| Compound | System | Theory | Remark | Result |
|---|---|---|---|---|
| In2O3 (Ia-3) with Te on 3.12% of the In sites (9.5×10²⁰ cm⁻³) | periodic array of neutral dopants, site beside 6 O, at the undoped r2SCAN lattice, site symmetry 3, no spin-orbit coupling | LAK on r2SCAN geometries | not checked against measurements; another form is close in energy, and other methods may prefer it | theoretical centre of gravity of the impurity band in the band gap above the top of the valence band 1.11 eV; theoretical E$_{min}$ − E$_{VBM}$ for the impurity band in the gap 0.86 eV; theoretical high-energy edge of the impurity band in the forbidden gap, measured from the top of the valence band 1.16 eV; filling fraction of the dopant-induced band in the gap 100 %; degree of localisation on Te of the impurity band in the gap 24 %; percentage of the dopant-induced band in the gap residing on the atoms next to tellurium 57 % |
| B-substituted In$_{2}$O$_{3}$ (Ia-3, 6.25% of the In sublattice, dopant concentration 1.9×10²¹ cm⁻³) | r2SCAN cell dimensions of the dopant-free crystal, periodic neutral dopants on 6-coordinate sites with O ligands, local point group 1, spin-orbit effects excluded | r²SCAN | not checked against measurements; another form is close in energy, and other methods may prefer it | theoretical centre of gravity of the impurity band in the band gap above the top of the valence band 0.19 eV; theoretical E$_{min}$ − E$_{VBM}$ for the impurity band in the gap 0.02 eV; theoretical high-energy edge of the impurity band in the forbidden gap, measured from the top of the valence band 0.33 eV; filling fraction of the dopant-induced band in the gap 100 %; degree of localisation on B of the impurity band in the gap 0.0 %; percentage of the dopant-induced band in the gap residing on the atoms next to boron 60 % |
| 3C-SiC (space group F-43m) doped with 1.5×10²¹ cm⁻³ Mg occupying 3.12% of the C sites | periodic doping, neutral charge state, lattice vectors held at pristine r2SCAN values, 3m symmetry at the dopant, SOC off | LAK on r2SCAN geometries | not checked against measurements; another form is close in energy, and other methods may prefer it | theoretical centre of gravity of the impurity band in the band gap above the top of the valence band 1.53 eV; theoretical E$_{min}$ − E$_{VBM}$ for the impurity band in the gap 1.29 eV; theoretical high-energy edge of the impurity band in the forbidden gap, measured from the top of the valence band 1.75 eV; filling fraction of the dopant-induced band in the gap 100 %; degree of localisation on Mg of the impurity band in the gap 4 %; percentage of the dopant-induced band in the gap residing on the atoms next to magnesium 41 % |
| InGaZnO$_{4}$ (R3m) containing 1.4×10²¹ cm⁻³ of P_In defects (11.1% of In sites) | Ga and Zn on separate crystal planes, periodically arranged neutral dopants, cell fixed to the undoped r2SCAN one, site point group m, spin-orbit interaction omitted | HSE06 on r2SCAN geometries | not checked against measurements; another form is close in energy, and other methods may prefer it | theoretical centre of gravity of the impurity band in the band gap above the top of the valence band 1.53 eV; theoretical E$_{min}$ − E$_{VBM}$ for the impurity band in the gap 1.33 eV; theoretical high-energy edge of the impurity band in the forbidden gap, measured from the top of the valence band 1.58 eV; filling fraction of the dopant-induced band in the gap 100 %; degree of localisation on P of the impurity band in the gap 36 %; percentage of the dopant-induced band in the gap residing on the atoms next to phosphorus 50 % |
| InGaZnO$_{4}$ (R3m) containing 1.4×10²¹ cm⁻³ of As_Zn defects (11.1% of Zn sites) | crystal with Ga and Zn in different layers, neutral dopants repeated periodically, lattice constants of the undoped crystal (r2SCAN), site symmetry 1, SOC excluded | LAK on r2SCAN geometries | not checked against measurements; another form is close in energy, and other methods may prefer it | theoretical centre of gravity of the impurity band in the band gap above the top of the valence band 0.87 eV; theoretical E$_{min}$ − E$_{VBM}$ for the impurity band in the gap 0.65 eV; theoretical high-energy edge of the impurity band in the forbidden gap, measured from the top of the valence band 0.93 eV; filling fraction of the dopant-induced band in the gap 100 %; degree of localisation on As of the impurity band in the gap 19 %; percentage of the dopant-induced band in the gap residing on the atoms next to arsenic 60 % |
| BP (F-43m) with a substitutional cadmium concentration of 1.3×10²¹ cm⁻³ (3.12% of the boron sublattice) | periodic neutral impurities, r2SCAN lattice of the undoped host, spin-orbit coupling neglected | LAK on r2SCAN geometries | not checked against measurements; its carriers are neither clearly free nor bound; the valence band edge is ill-defined | theoretical centre of gravity of the impurity band in the band gap above the top of the valence band 0.22 eV; theoretical E$_{min}$ − E$_{VBM}$ for the impurity band in the gap 0.02 eV; theoretical high-energy edge of the impurity band in the forbidden gap, measured from the top of the valence band 0.54 eV; filling fraction of the dopant-induced band in the gap 76 %; degree of localisation on Cd of the impurity band in the gap 15 %; percentage of the dopant-induced band in the gap residing on the atoms next to cadmium 31 % |
| InGaZnO4 (R3m) with Sn on 25% of the Zn sites (3.1×10²¹ cm⁻³) | crystal with Ga and Zn in separate layers, periodic array of neutral dopants, at the undoped r2SCAN lattice, site symmetry m, no spin-orbit coupling | HSE06 on r2SCAN geometries | not checked against measurements; the host is distorted throughout the cell; another form is close in energy, and other methods may prefer it; the valence band edge is ill-defined | theoretical centre of gravity of the impurity band in the band gap above the top of the valence band 2.66 eV; theoretical E$_{min}$ − E$_{VBM}$ for the impurity band in the gap 1.63 eV; theoretical high-energy edge of the impurity band in the forbidden gap, measured from the top of the valence band 2.96 eV; filling fraction of the dopant-induced band in the gap 100 %; degree of localisation on Sn of the impurity band in the gap 33 %; percentage of the dopant-induced band in the gap residing on the atoms next to tin 45 % |